With GAM, we obtain for AgCu5Zn4 (P4/mmm) (remark: doubtful: it includes the strain energy of another functional's geometry) a formation enthalpy of 0.0 eV per atom.
With rev-vdW-DF2, we obtain for orthorhombic Mn3Fe5 (Pmm2) (remark: doubtful: it includes the strain energy of another functional's geometry) a formation enthalpy of 0.0 eV per atom.